First-principles data

[r²SCAN] AlNiTm4 (No. 216), wavelength: 365, thickness: 10: CIELAB yellow-blue coordinate b* = -2, metric chroma (C*) = 3, solar absorptance of a flat surface = 42 %, visible light transmission (VLT) at 10 nm film thickness = 22 %, hyperbolic bandwidth = 0.00 eV, variation of reflectance R with polarisation at 365 nm = 0 points